Simulation summary

compound & space group & system & theory & effective mass of electrons [m₀] & measured \\
\hline
YSI & Pmmn, No. 59 & - & r²SCAN+D4 & 1.49 & - \\
Ge$_{2}$Te$_{3}$I$_{4}$ & R$\bar{3}$m, No. 166 & - & r²SCAN+D4 & 0.24 & - \\
PbS & C2/m, No. 12 & - & r²SCAN & 0.37 & PbS (Fm-3m): electron mass = 0.1 m_e \\
BaO & P4/nmm, No. 129 & - & r²SCAN & 0.48 & BaO (phase not stated): electron mass = 0.59 m_e (600 K, Hall mobility) \\
Sr$_{3}$O$_{2}$I$_{2}$ & C2/m, No. 12 & - & r²SCAN+rVV10 & 0.59 & - \\
lanarkite-type Pb$_{2}$MoO$_{5}$ & - & - & r²SCAN & 1.09 & - \\
TaSbO$_{4}$ & C2/c, No. 15 & - & r²SCAN & 2.06 & - \\
RbMgI$_{3}$ & P6$_{3}$/mmc, No. 194 & - & r²SCAN+rVV10 & 0.51 & - \\
NbSe$_{2}$Br$_{2}$ & C2/m, No. 12 & - & r²SCAN+D4 & 1.06 & - \\
Tl$_{2}$BaO$_{4}$ & Pnma, No. 62 & - & r²SCAN & 0.21 & - \\
Ba$_{2}$HfSnO$_{6}$ & P4/mmm, No. 123 & carriers: electrons & HSE06 with spin-orbit coupling where it matters & 0.37 & - \\
ZnIn$_{2}$S$_{4}$ & P2$_{1}$/m, No. 11 & - & r²SCAN+rVV10 & 0.20 & - \\
TaSeS$_{3}$ & P$\bar{1}$, No. 2 & - & r²SCAN+rVV10 & 0.68 & - \\
anatase-type SnO$_{2}$ & - & - & r²SCAN & 0.25 & SnO2 (P42/mnm): electron mass = 0.3 m_e (density-of-states) \\
GeTe & Pnma, No. 62 & - & r²SCAN+rVV10 & 0.24 & - \\
O3-KCrO$_{2}$ & - & - & r²SCAN+U+rVV10 & 2.41 & - \\
Li2BeSbH & P3m1 & - & r²SCAN & 0.51 & - \\
AgCuS & Cmcm, No. 63 & - & r²SCAN+rVV10 & 0.50 & - \\
tetragonal TlFeO₂ & I4̄2d & - & r²SCAN+rVV10 & 0.89 & - \\
Li$_{2}$ThAs$_{2}$ & P$\bar{3}$m1, No. 164 & - & r²SCAN & 0.69 & - \\
Bi2S2ICl & Pmm2 & - & r²SCAN & 0.26 & - \\
Tl$_{2}$Ge$_{2}$Se$_{5}$ & C2/c, No. 15 & - & r²SCAN+rVV10 & 1.03 & - \\
BiMg$_{2}$InO$_{6}$ & R3, No. 146 & - & r²SCAN & 0.37 & - \\
half-Heusler LiMgSb & F-43m & - & r²SCAN & 0.39 & - \\
Cs$_{2}$TlSbI$_{6}$ & Fm$\bar{3}$m, No. 225 & - & r²SCAN+rVV10 & 0.22 & - \\
Tl$_{3}$In$_{5}$Se$_{8}$ & P422, No. 89 & - & r²SCAN+rVV10 & 0.43 & - \\
PbSeO3 & P21/m & - & r²SCAN & 0.54 & - \\
Sn$_{2}$OS & P4/nmm, No. 129 & - & r²SCAN+rVV10 & 0.41 & - \\
MgSbAsO$_{6}$ & P312, No. 149 & - & PBE & 0.33 & - \\
NaScIn$_{2}$Cl$_{6}$ & Fm$\bar{3}$m, No. 225 & - & r²SCAN+rVV10 & 2.90 & - \\
SrGa$_{2}$N$_{2}$ & R$\bar{3}$m, No. 166 & - & r²SCAN & 0.18 & - \\
Bi$_{2}$ThO$_{3}$S$_{2}$ & P4/nmm, No. 129 & - & r²SCAN+rVV10 & 0.24 & - \\